Calculated properties

Crystal  Case  Functional  Remark  Stacking energy relative to AcBbA BcCaB [meV per unit cell]
a bilayer of α-In2Se3 (fourfold side down) on α-In2Se3 (fourfold side up) in AcBbA AbBcA stacking  at -4% biaxial strain, sites lettered from the bottom, anions in capitals  HSE06-D3(BJ) on r2SCAN+rVV10 geometries  not checked against measurements; a layer's own planes slip at some shifts, so it may keep its form only by symmetry; sensitive to the layer spacing, which this method didn't relax  123.77